Computed values

Calculations on PdPtSn8 (space group C222) (uniaxial [100] strain of +3%) with PBEsol yield a mean atomic volume of 23.8 Å^3/atom.
Calculations on MgHgSeTe (space group Pmm2) with HSE06 yield a calculated band-gap energy of 1.10 eV.
With PBE, we obtain for NaAlTe2 (space group I4/mcm) (-0.5% biaxial strain parallel to (001)) an electron effective mass m* of 0.29 m0.
Calculations on Hf2TiC3 (space group P2/m) (-1.2% biaxial strain in the (001) plane) with PBEsol yield a density of states N(E) averaged over approximately E_F ± 0.4 eV of 0.149 states/eV per atom and a half-trace of the in-plane stress tensor (compression negative) of -6.753 GPa.